DFT results

* ordered Ge0.5Si0.5O2 (Cmmm, No. 65): vdW-DF2 V/N 9.4 Å³/atom
* NiCdO2 (R-3m, No. 166): GGA-PBE V/N 11.4 Å³/atom